Simulation summary

| Formula | Functional | Remark | Result |
|---|---|---|---|
| As₃₉Sb₂₄Se₃₇ glass | r²SCAN+rVV10 | a learned potential made the glass | harmonic phonon specific heat at 100 K 0.207 J/(g K); harmonic phonon specific heat at 150 K 0.243 J/(g K); harmonic phonon specific heat at 200 K 0.259 J/(g K); harmonic phonon specific heat at 250 K 0.268 J/(g K); harmonic phonon specific heat at 300 K 0.273 J/(g K); harmonic phonon specific heat at 400 K 0.278 J/(g K) |
| Ge₀.₁Se₀.₉ glass | r²SCAN+rVV10 | a learned potential made the glass | harmonic phonon specific heat at 100 K 0.226 J/(g K); harmonic phonon specific heat at 150 K 0.266 J/(g K); harmonic phonon specific heat at 200 K 0.286 J/(g K); harmonic phonon specific heat at 250 K 0.296 J/(g K); harmonic phonon specific heat at 300 K 0.303 J/(g K); harmonic phonon specific heat at 400 K 0.309 J/(g K) |
| Co₅₀Fe₂₁Nb₁₂Zr₁₇ glass | r²SCAN | a learned potential made the glass | harmonic phonon specific heat at 500 K 0.359 J/(g K); harmonic phonon specific heat at 600 K 0.362 J/(g K) |
| Ti₀.₃₉Si₀.₃₇Hf₀.₂₄O₂ glass | r²SCAN+rVV10 | a learned potential made the glass | harmonic phonon specific heat at 100 K 0.186 J/(g K); harmonic phonon specific heat at 150 K 0.289 J/(g K); harmonic phonon specific heat at 200 K 0.372 J/(g K); harmonic phonon specific heat at 250 K 0.438 J/(g K); harmonic phonon specific heat at 300 K 0.490 J/(g K); harmonic phonon specific heat at 400 K 0.562 J/(g K) |